AgZn2AlSe4 (I-42m)
functional: HSE06 hybrid DFT
net spin moment: 0.00 Bohr magnetons per atom

LiMg₂Pd (Fm3̄m, #225), (210) surface plane
functional: r2SCAN meta-GGA
electron work function: 3.42 eV